Q: What does r2SCAN meta-GGA give for Sc2NiAl8 in P4/mmm?
A: The K_0 is 101 GPa.

Task: estimate the r2SCAN meta-GGA result for hexagonal LaYRh4In2 in P-6m2, hexagonal.
Answer: K_0 111 GPa